MACE-MPA-0 (machine-learned potential) gives a neutral Hf monovacancy (site 2 of 2) in Hf<sub>2</sub>GeSiO<sub>8</sub> in I-4 (24 atoms per supercell, pure elements as reference) an energy of formation of 16.83 eV.
MACE-MPA-0 (machine-learned potential) gives a neutral N vacancy (next to 3 In and 3 Sc) in Sc3In2N5 in C2/m (30-atom cell, from the pure elements) an energy of formation of 2.00 eV.
LDA gives neutral Li at an interstitial site in SnGe<sub>3</sub>Si<sub>2</sub>N<sub>8</sub> in Imm2 (28 atoms per supercell, pure elements as reference) (remark: doubtful: it includes the strain energy of another functional's geometry) an energy of formation of 2.57 eV.
PW91 predicts that a neutral P monovacancy in Ga<sub>2</sub>AlPAs<sub>2</sub> in Imm2 (30 atoms per supercell, pure elements as reference) (remark: doubtful: it includes the strain energy of another functional's geometry) has an energy of formation of 3.59 eV.
PBE gives a neutral Si monovacancy (site 1 of 2) in NbTi<sub>3</sub>Si<sub>4</sub> in Pmmm ((001) biaxial strain ε = +1% (indexed on the ordered crystal's axes), 32 atoms per cell, elemental reference states) (remark: doubtful: it includes the strain energy of another functional's geometry) an energy of formation of 1.79 eV.
LDA predicts that a neutral Bi interstitial in Ge2BiSbTe5 in P1 (36-atom cell, from the pure elements) (remark: doubtful: it includes the strain energy of another functional's geometry) has an energy of formation of 0.01 eV.
PBEsol gives a neutral In monovacancy in Y<sub>3</sub>InC in Pm-3m (35 atoms per supercell, pure elements as reference) an energy of formation of 3.82 eV.
rev-vdW-DF2 predicts that a neutral B vacancy (site 2 of 2) in YSc3B8 in P6/mmm (24-atom cell, from the pure elements) (remark: doubtful: it includes the strain energy of another functional's geometry) has an energy of formation of 2.75 eV.
PBE+D3(BJ) predicts that a neutral Ge-on-Si antisite defect (site 1 of 2) in GeSi<sub>5</sub>N<sub>8</sub> in I-4 (28 atoms per supercell, pure elements as reference) (remark: doubtful: it includes the strain energy of another functional's geometry) has an energy of formation of 2.52 eV.
SevenNet-l3i5+D3(BJ) (machine-learned potential) gives a neutral Ga-on-Al antisite (site 1 of 5) in GaAl5N6 in Cm (36-atom cell, from the pure elements) an energy of formation of 1.91 eV.
r²SCAN+D3(BJ) gives a neutral S vacancy (next to 3 V) in MoVS4 in P-6m2 (24-atom cell, from the pure elements) (remark: doubtful: it includes the strain energy of another functional's geometry) an energy of formation of 2.21 eV.
r²SCAN gives a neutral P-on-Sb antisite in In4SbP3 in P-43m (32-atom cell, from the pure elements) an energy of formation of -0.57 eV.
r²SCAN predicts that a neutral vacant S site (site 2 of 2) in Mo2SSeTe2 in Cm (24-atom cell, from the pure elements) (remark: doubtful: it includes the strain energy of another functional's geometry) has an energy of formation of 3.51 eV.
PBE gives a neutral O monovacancy (5-fold site) in SrRuO<sub>3</sub> (monostrontium ruthenate) in Cmcm (30 atoms per supercell, pure elements as reference) an energy of formation of 3.72 eV.
LDA gives neutral H at an interstitial site in MoSeTe in P-6m2 (24 atoms per supercell, pure elements as reference) (remark: doubtful: it includes the strain energy of another functional's geometry) an energy of formation of 0.72 eV.
LAK gives a neutral P-on-W antisite defect in TaNbWP<sub>3</sub> in P3m1 (24 atoms per supercell, pure elements as reference) (remark: doubtful: it includes the strain energy of another functional's geometry) an energy of formation of 3.60 eV.
MACE-MPA-0 (machine-learned potential) predicts that neutral H at an interstitial site in Hf<sub>3</sub>ZrO<sub>8</sub> in I-42m (24 atoms per supercell, pure elements as reference) has an energy of formation of 0.66 eV.
vdW-DF-cx gives a neutral Se monovacancy (site 2 of 2) in In<sub>3</sub>GaSe<sub>2</sub>S<sub>2</sub> in P3m1 (+1.5% biaxial (0001) strain, 32-atom supercell, elemental reference states) (remark: doubtful: it includes the strain energy of another functional's geometry) an energy of formation of 2.13 eV.
PBEsol predicts that a neutral Sc monovacancy (site 3 of 3) in Sc<sub>5</sub>InN<sub>6</sub> in P-3m1 (48 atoms per supercell, pure elements as reference) (remark: doubtful) has an energy of formation of 9.75 eV.
SevenNet-0 (machine-learned potential) predicts that a neutral W monovacancy in WS<sub>3</sub> (tungsten trisulphide) in P4/ncc (W-rich limit, 32-atom supercell) (remark: doubtful: it relaxed to a cell whose proportions differ from the given one's by over 8%) has an energy of formation of 2.09 eV.
SevenNet-l3i5+D3(BJ) (machine-learned potential) gives a neutral W monovacancy in hexagonal tungsten silicide (W-rich limit, 27-atom supercell) an energy of formation of 2.53 eV.
rev-vdW-DF2 gives a neutral Mo-on-Se antisite defect (site 2 of 4) in W<sub>3</sub>MoSe<sub>8</sub> in P-6m2 (36 atoms per supercell, pure elements as reference) an energy of formation of 4.85 eV.
PBEsol predicts that a neutral P monovacancy (site 2 of 4) in In<sub>5</sub>P<sub>4</sub>As in Cm (30 atoms per supercell, pure elements as reference) has an energy of formation of 2.56 eV.
PBE gives a neutral S monovacancy (next to 3 Nb) in NbMoS<sub>4</sub> in P-6m2 (24 atoms per supercell, pure elements as reference) (remark: doubtful: it includes the strain energy of another functional's geometry) an energy of formation of 2.27 eV.